* SrCa2O3 (space group P-3m1): r2SCAN meta-GGA mean static permittivity 15.0, mean polar phonon 66 meV, mean phonon 33 meV